Simulation summary

LAK on r2SCAN geometries gives a Ga atom (bonded to 5 O at 1.86 to 1.98 Å) in In-Ga-Zn oxide (amorphous, 4:1:1 metal atomic ratio) (defect-free, quenched sample 7) (remark: such values missed their lab check; a learned potential made the glass) a ⁷¹Ga NMR quadrupolar coupling parameter C_Q of 10.7 MHz.
HSE06 on r2SCAN geometries predicts that a Ga atom (bonded to 4 O; to 5 O without the defect; 3.51 Å from the defect) at interstitial H (charge -1; as a hydroxyl; nearest metals Zn at 2.5 Å, In at 2.6 Å, In at 2.8 Å, In at 2.9 Å and In at 3.3 Å) in In-Ga-Zn oxide (amorphous, 10:1:1 metal atomic ratio) (remark: such values missed their lab check; a learned potential made the glass; it may ionize in a larger cell; metals trap two of the electrons, and in HSE06 such forms are almost never as stable as charge +1) has a ⁷¹Ga NMR quadrupolar coupling parameter C_Q of -17.3 MHz.
LAK on r2SCAN geometries predicts that a Ga atom (bonded to 4 O; 2.58 Å from the defect) at an O vacancy holding one H (charge -1; as H on metal; the missing O was bonded to 1 In, 1 Ga and 2 Zn; nearest metals Zn at 1.5 Å, Ga at 1.7 Å, Zn at 2.0 Å, In at 2.6 Å and Ga at 3.5 Å) in In-Ga-Zn oxide (amorphous, 1:3:6 metal atomic ratio) (remark: such values missed their lab check; a learned potential made the glass; metals trap two of the electrons, and in HSE06 such forms are almost never as stable as charge +1; the sign means little, as η is near 1) has a ⁷¹Ga NMR quadrupolar coupling parameter C_Q of -22.1 MHz.
HSE06 on r2SCAN geometries gives a Ga atom (bonded to 5 O; 3.45 Å from the defect) at an O vacancy (charge +2; the missing O was bonded to 3 Ga; nearest metals Ga at 2.1 Å, Ga at 2.5 Å, Ga at 2.8 Å, Ga at 3.1 Å and Ga at 3.2 Å) in amorphous indium-gallium oxide (1:5 In:Ga) (remark: such values missed their lab check; a learned potential made the glass) a ⁷¹Ga NMR quadrupolar coupling parameter C_Q of 25.6 MHz.